Simulation summary

Task: estimate the SevenNet-l3i5 (machine-learned potential) result for a CoRh(11-20) slab (space group P-6m2) (6.5 Å film).
Answer: E_surf 2.13 J/m²

Task: estimate the PET-MAD-S 1.6 (machine-learned potential) result for a TaZrB2(10-10) slab (space group R-3m) (5.8 Å film).
Answer: E_surf 2.60 J/m²

Q: What does revPBE give for a Cu2Co(110) slab (space group I4/mmm) (8.7 Å film)?
A: The density of electronic states g(E) within roughly 0.2 eV on either side of the Fermi level is 0.825 states/eV per atom, the spin polarization near the Fermi level is -71.00 % and the largest on-site spin moment is 1.807 Bohr magnetons.

Q: What does BLYP+D3(BJ) give for Al10Sb5PAs4 (space group P1) (remark: doubtful: it includes the strain energy of another functional's geometry)?
A: The heat of formation is -0.43 eV atom⁻¹.